At the HSE06 hybrid DFT level, Mg3ZnS4 [R-3m] shows a calculated band gap of 2.78 eV.